Calculated properties

formula & symmetry & method & result & expt. \\
\hline
Sc$_{3}$IrIn$_{3}$Si$_{2}$ & P$\bar{6}$2m, hexagonal & r2SCAN & unscreened free-carrier plasma energy ħω_p 2.85 eV; lowest unscreened intraband plasma energy over electric-field directions 2.79 eV; lowest bulk plasmon energy 14.21 eV; opaque-surface solar absorptance α$_{sol}$ 51 %; luminous transmittance of a 10 nm thick film 24 %; hyperbolic window width 0.00 eV & - \\
magnesium hexafluorogermanate & Fm$\bar{3}$m, cubic & r2SCAN & E$_{form}$ -3.1 eV/atom & - \\
Ba3MgRuIrO9 & P-3m1 & HSE06 & theoretical smallest direct band-gap energy E$_{g}$,dir 1.33 eV & - \\
V$_{4}$SiC$_{2}$P & P$\bar{6}$m2, hexagonal & r2SCAN & interband contribution to ε$_{2}$ at 0.5 eV 34; interband contribution to ε$_{2}$ at 0.75 eV 24; interband contribution to ε$_{2}$ at 1 eV 25; interband contribution to ε$_{2}$ at 1.25 eV 38; interband contribution to ε$_{2}$ at 1.5 eV 33; interband contribution to ε$_{2}$ at 2 eV 19 & - \\
RhSi$_{4}$ & P3$_{1}$21, trigonal & r2SCAN & ω$_{p}$ 2.25 eV; Fermi-surface rms average of v$_{F}$ 2.98 ×10⁵ m/s; product of electrical resistivity ρ and carrier mean free path λ 32.5 ×10⁻¹⁶ Ω m²; minimum plasma frequency 2.22 eV; ω$_{p}$,max 2.30 eV; electrical resistivity times electron mean free path (ρ·λ) for transport along the best axis 32.4 ×10⁻¹⁶ Ω m² & - \\
Na$_{4}$IrO$_{4}$ & I4/m, tetragonal & r2SCAN & magnitude of C$_{Q}$(O) 4.61 MHz; highest-frequency O NQR line 1.36 MHz & - \\
CaCuO$_{2}$ & P2$_{1}$/m, monoclinic & r²SCAN+U & max. atomic-sphere spin moment m$_{s}$ 0.60 μ_B & CaCuO2 (P4/mmm): ordered moment 0.51 μB (for Cu) \\
Hf$_{2}$FeRh & P4/mmm, tetragonal & r2SCAN & interband contribution to ε$_{2}$ at 0.5 eV 38; interband contribution to ε$_{2}$ at 0.75 eV 30; interband contribution to ε$_{2}$ at 1 eV 24; interband contribution to ε$_{2}$ at 1.25 eV 20; interband contribution to ε$_{2}$ at 1.5 eV 23; interband contribution to ε$_{2}$ at 2 eV 20 & - \\
Rb3Pb2PaSe6 & C2/m & r²SCAN+rVV10 & average QTAIM atomic volume of Rb 28.9 Å^3; average QTAIM atomic volume of Pb 26.5 Å^3; average QTAIM atomic volume of Pa 20.4 Å^3; average QTAIM atomic volume of Se 37.9 Å^3 & - \\
LiTl$_{2}$TiBr$_{6}$ & C2/m, monoclinic & r²SCAN+U+rVV10 & magnitude of the spin contribution to the titanium magnetic moment in the presence of SOC 0.88 μ_B & - \\
Cs2Au3Tl & Pmma & r2SCAN & mean Bader charge on cesium atoms 0.74 e; mean Bader charge on gold atoms -0.48 e; mean Bader charge on thallium atoms -0.04 e & - \\
Bi$_{3}$CuS$_{5}$ & C2/m, monoclinic & r2SCAN & nearest-neighbour bond length d(Cu–S) 2.23 angstrom; nearest-neighbour bond length d(Bi–S) 2.57 angstrom & - \\
C$_{6}$H$_{16}$GeI$_{2}$P$_{2}$ & P$\bar{1}$, triclinic & r²SCAN+rVV10 shifted to the HSE06 gap & real part of the refractive index at 589 nm with the electric field 24° off the a axis 1.91; n (λ = 589 nm, E at 33° to b) 1.94; 589 nm refractive index for polarization 13° off the c-axis 2.24 & - \\
Y$_{2}$Al & P6$_{3}$/mmc, hexagonal & r2SCAN & number of electrons in occupied 4d states per Y atom 2.0; occupied Y 4d band centre relative to E$_{F}$ -1.41 eV; number of electrons in occupied 3p states per Al atom 2.5; occupied Al 3p band centre relative to E$_{F}$ -1.59 eV & - \\
Pr$_{2}$Be$_{2}$GeO$_{7}$ & P$\bar{4}$2$_{1}$m, tetragonal & r2SCAN & energy offset between the first and second valence bands 0.00 eV & - \\
AgCu3O4 & P42/m & r2SCAN & density of states effective mass for electrons 5.7 m₀; effective density of states for electrons at T = 300 K 3.4e+20 per cm³; separation between the lowest conduction band and the next one of the same spin 0.00 eV; m$_{h}$* 3.3 m₀; density-of-states mass m$_{d}$* for holes 5.3 m₀; effective DOS N$_{v}$ (T = 300 K) 3.1e+20 per cm³ & - \\